DFT results

amorphous SiO₂ surface bearing 4.1 OH groups per nm², reaction O-H* + Ir(acac)3 → O-Ir(acac)2* + Hacac (Ir(acac)3 = tris(acetylacetonato)iridium) at a full inhibitor layer of (dimethylamino)trimethylsilane (bound by SiMe3(NMe2) + H* → SiC3H9* + C2H7N; 2.8 per nm²), A = 1.45 nm² per cell / HSE06-D3(BJ)//r²SCAN+rVV10 (remark: not checked against measurements; from a constrained structure, not a true saddle; one patch of a glass that a learned potential made; the slab has a lower form) / TS energy relative to separated reactants 4.02 eV